Computed values

| crystal | space group | system | theory | surface energy [J/m2] |
|---|---|---|---|---|
| (11-20) diyttrium carbide electride surface | R-3m | 5.3 Å thick film | SevenNet-l3i5 (machine-learned potential) | 1.07 |